compound; symmetry; case; functional; result
Zr6MnIn2; P-62m; Vac(In)⁰ center, 27-atom cell; MS-B86bl; N(E) within ~0.4 eV of E_F 1.174 states/eV per atom
Ta3W5C3N5; Pm; Vac(N)⁰ center (site 1 of 5), 32-atom cell; DFT-HSE06; N(E) within ~0.4 eV of E_F 0.332 states/eV per atom
Ca2Pd3GaGe4; P-4m2; Cd substituting for Ga, 1 in 4; DFT-HSE06; N(E) within ~0.4 eV of E_F 0.325 states/eV per atom
SrPdGe3; I4mm; -; TM; N(E) within ~0.4 eV of E_F 0.334 states/eV per atom
Pd2AuBi; Fm-3m; Si(Bi) center, 1 in 8; DFT-HSE06; N(E) within ~0.4 eV of E_F 0.271 states/eV per atom
Y3UBi4; Pm-3m; -; DFT-HSE06; "N(E) within ~0.4 eV of E_F 0.170 states/eV per atom; spin polarisation of the electronic states near the Fermi level 50.27 %; maximum atom-resolved spin moment 2.789 μB; ΔH_mix relative to UBi (Fm-3m) and YBi (Fm-3m) 13.95 meV per atom"
WRhCo2; Amm2; neutral W-on-Rh antisite, 32-atom cell; HSE03; "N(E) within ~0.4 eV of E_F 0.464 states/eV per atom; spin polarisation of the electronic states near the Fermi level 2.51 %; total magnetization of the cell 19.38 μB; maximum atom-resolved spin moment 1.818 μB"
RuAuZn2; P4/mmm; neutral Au vacancy, 32-atom cell; DFT-r2SCAN; N(E) within ~0.4 eV of E_F 0.417 states/eV per atom